Calculated properties

Crystal	Symmetry	Case	Theory	Result
Ni3Sn-type InTi3	-	-	phonons alone in r2SCAN, at 300 K	conduction-electron mean free path at 300 K calculated with r2SCAN plus any correction for spin-orbit interaction 4.1 nm; resistivity due to phonon scattering at 300 K, calculated with the r2SCAN functional and any correction for spin-orbit interaction 72.29 uOhm cm
MgFeVMo3O14	P1	-	r2SCAN+U	largest e33 over all crystal orientations 1.07 C/m²; piezoelectric charge coefficient d33 along the direction of its maximum 22.7 pC/N; maximum shear piezoelectric coefficient 31.4 pC/N; piezoelectric d coefficient for hydrostatic loading 25.9 pC/N; largest thin-film transverse piezoelectric coefficient e31,f 0.87 C/m²
Al2CTi6	P-3m1, No. 164	-	r2SCAN	mean atomic volume 15.4 Å^3/atom
HgO4Y2	Fd-3m, No. 227	-	r2SCANh	magnetic moment per atom 0.00 μ_B/atom
AlCTa3	Pm-3m, No. 221	-	r2SCAN	calculated density 12.42 g/cc; E_hull (compound itself excluded from the hull) 409 meV atom⁻¹; crystal binding energy relative to isolated atoms 7.16 eV per atom; DOS at the Fermi level 1.06 per eV per atom
Ba7O24SrTi8	I4mm, No. 107	-	HSE06	E_form -3.23 eV per atom
Br4CuMn	I-4, No. 82	wavelength: 270	HSE06	refractive index n at 270 nm from the HSE06 band structure 1.89; double refraction at 270 nm calculated from HSE06 hybrid-functional bands 0.049
GeLa4SbTe2	P2/m, No. 10	-	Eliashberg theory (on r2SCAN's linear response, with PBEsol's spin-orbit correction)	r2SCAN electronic specific heat coefficient γ, including any spin-orbit correction 6.81 mJ/(mol K²); superconducting transition temperature from anisotropic Eliashberg theory in r2SCAN, including any correction for spin-orbit coupling 0.0 K; electron-phonon coupling constant λ 0.19; superconducting critical temperature Tc from the isotropic Eliashberg equations 0.0 K; electron–phonon coupling constant times mean square phonon energy (r2SCAN, including any spin–orbit correction) 38 meV²; logarithmic moment ω_log of the Eliashberg spectral function at the r2SCAN level, after any spin-orbit correction 12.9 meV